Simulation summary

compound  space group  method  calculated electronic band gap [eV]
Bi2O2Te (bismuth oxytelluride)  I4/mmm  HSE06 hybrid DFT  0.28